Task: estimate the r2SCAN meta-GGA result for Co5Ga2As (Pbam).
Answer: E_form -0.06 eV/atom

Q: What does r2SCAN meta-GGA give for CrPd5Ag2 (I4/mmm)?
A: The ρλ product along the least favorable axis is 20.0 ×10⁻¹⁶ Ω m².

Task: estimate the r2SCAN meta-GGA result for Ba11Ir4O24 (I4_1/a).
Answer: first-order pressure coefficient of the electronic gap -4.4 meV/GPa, computed hydrostatic deformation potential of the gap (dE_g/dlnV) 0.39 eV, computed rate of change of the minimum vertical gap with the natural logarithm of volume 0.48 eV, volume scaling exponent of the magnetic moment 0.18 and incompressibility K 89.8 GPa

Task: estimate the r2SCAN meta-GGA result for Tb3Al (Pm-3m).
Answer: lightness (L*) 83, CIE 1976 a* coordinate 1, CIELAB yellow-blue coordinate b* 10 and C* 10

Q: What does r2SCAN meta-GGA give for Sr3Cu4Zn2 (C2/m)?
A: The Drude plasma frequency is 3.93 eV, the Fermi velocity vF (rms) is 4.86 ×10⁵ m/s, the ρ0λ product is 17.0 ×10⁻¹⁶ Ω m², the ħω_p,min is 2.50 eV, the ωp,max is 4.70 eV and the resistivity–mean free path product along the best axis is 12.8 ×10⁻¹⁶ Ω m².

Task: estimate the r2SCAN meta-GGA result for Li3LuS3 (R-3).
Answer: splitting of the top two valence bands 0.09 eV

Q: What does r2SCAN meta-GGA give for Y2PtGa10 (I4/mmm)?
A: The volume per atom is 18.8 Å3/atom.

Task: estimate the r2SCAN meta-GGA result for La4GaGe2 (I-42d).
Answer: optical dielectric constant (real part, 633 nm) 3.0 and imaginary relative permittivity (2nk) at 633 nm 16

Q: What does r2SCAN meta-GGA give for Nb3CoB7 (Cmcm)?
A: The reflectance at 450 nm is 50 %, the reflectance at 550 nm is 60 %, the reflectance at 633 nm is 62 % and the reflectance at 650 nm is 63 %.

Q: What does r2SCAN meta-GGA give for Mg6PdZn (I4/mmm)?
A: The spectral width of the hyperbolic regime is 0.00 eV and the mean ε2 over 800–2500 nm (interband only, no Drude term) is 42.

Task: estimate the r2SCAN+rVV10 shifted to the HSE06 gap result for Cs3H2I (P-3m1).
Answer: direct optical absorption onset E_onset at 1 μm⁻¹ 3.71 eV, computed blueshift of the absorption onset from the bandgap 0.07 eV, direct optical absorption onset E_onset at 10 μm⁻¹ 4.27 eV, optical absorption coefficient for vertical transitions at a wavelength of 589 nm 0.00 per μm and ideal solar cell efficiency for a 0.5 μm thick absorber with direct absorption only 0.5 %

Task: estimate the r2SCAN+U+rVV10 result for NiMnI4 (R-3m).
Answer: conduction-band effective mass parallel to the ab plane 1.7 m0 and electron mass parallel to the c-axis 23 m0

Task: estimate the r2SCAN meta-GGA result for BaPd4B (P6/mmm).
Answer: lightness (L*) 75, CIE 1976 a* coordinate -3, CIELAB yellow-blue coordinate b* 0.00 and C* 3

Task: estimate the r2SCAN meta-GGA result for CaGeS2 (Pmc2_1).
Answer: E_form -1.32 eV/atom

Task: estimate the r2SCAN meta-GGA result for SrMg8Ga4 (I4/mmm).
Answer: Drude plasma frequency 5.57 eV, Fermi velocity vF (rms) 8.50 ×10⁵ m/s, ρ0λ product 14.8 ×10⁻¹⁶ Ω m², ħω_p,min 4.45 eV, ωp,max 7.32 eV and resistivity–mean free path product along the best axis 9.83 ×10⁻¹⁶ Ω m²

Q: What does r2SCAN meta-GGA give for Mn2TiGa (P4/mmm)?
A: The first-neighbor distance r(Mn–Ga) is 2.62 angstrom and the first-neighbor distance r(Mn–Ti) is 2.62 angstrom.

Q: What does HSE06 hybrid DFT give for La7BBr12 (R-3)?
A: The computed minimum direct band gap is 0.44 eV.

Q: What does r2SCAN meta-GGA give for weberite Na2CuInF7?
A: The first-neighbor distance r(Cu–F) is 1.88 angstrom, the first-neighbor distance r(In–F) is 2.06 angstrom and the first-neighbor distance r(Na–F) is 2.26 angstrom.

Q: What does r2SCAN meta-GGA give for ScMoB4 (Immm)?
A: The shear modulus G is 227 GPa, the E-modulus is 526 GPa, the Poisson's ratio ν is 0.16, the density is 5.59 g/cm^3, the incompressibility K is 254 GPa and the universal anisotropic index is 0.21.

Q: What does r2SCAN+U shifted to the HSE06 gap give for Sr3ZnCoO6 (C2/c)?
A: The long-wavelength refractive index is 2.12, the high-frequency relative permittivity is 4.50, the optical constant n at 589 nm is 2.23, the optical anisotropy Δn in the long-wavelength limit is 0.114, the birefringence at 589 nm is 0.147 and the Vd is 12.

Q: What does r2SCAN + spin-orbit coupling give for LaLu3S6 (P2_1/m)?
A: The valence-band spin splitting is 0.00 meV, the spin-splitting parameter α of the valence band is 0.00 eV Å, the spin-splitting energy ΔE (CB) is 0.00 meV and the spin-splitting coefficient α for conduction electrons is 0.00 eV Å.

Q: What does r2SCAN meta-GGA give for SrNiAu11 (C2/m)?
A: The strontium 4d density of states at the Fermi energy per eV per strontium atom is 0.22, the nickel 3d density of states at the Fermi energy per eV per nickel atom is 1.11 and the gold 5d density of states at the Fermi energy per eV per gold atom is 0.079.

Task: estimate the r2SCAN meta-GGA result for LaZn2In2 (I4/mmm).
Answer: Drude plasma frequency 4.56 eV, Fermi velocity vF (rms) 7.82 ×10⁵ m/s, ρ0λ product 20.2 ×10⁻¹⁶ Ω m², ħω_p,min 3.51 eV, ωp,max 5.00 eV and resistivity–mean free path product along the best axis 17.6 ×10⁻¹⁶ Ω m²

Task: estimate the r2SCAN meta-GGA result for Y3Cu3Si (C2/m).
Answer: E_form -0.41 eV/atom